DFT results

Calculations on a free-standing 2D crystal of trigonal RhTeBr [P3m1] (1 layer) with HSE06+D3(BJ) yield a theoretical direct gap Eg,dir of 2.699 eV.
Calculations on the (100) facet of tetragonal Hg5S2Se2Te [I-4m2] (8.7 Å film) with HSE06 hybrid DFT yield a theoretical direct gap Eg,dir of 1.165 eV.